Computed values

Within RPBE-D3//r2SCAN+rVV10, WF6 on the bare MgO(100) surface (coverage 0.71 × 10¹⁴ cm⁻², molecular state) (remark: not checked against measurements; a bond of the surface opens) is found to have an adsorption energy, defined as E(adsorbate/surface) − E(surface) − E(free adsorbate) of -1.49 eV.